DFT results

## Mg15BAsS15 (space group R3m)
r²SCANh results
calculated E_gap: 3.13 eV

## CoFe3Zr2 (space group R-3m), (01-15) facet
DFT (r2SCAN) results
surface energy: 2.35 J m⁻²